DFT results

When ScAg₃AsPO₈ (Cm, no. 8) is calculated with vdW-DF-cx (remark: doubtful: the cell and its end members may not have kept one structure), the alloy formation enthalpy from the C2/m parent compounds ScAg₃As₂O₈ and ScAg₃P₂O₈ is 3.943 meV/atom.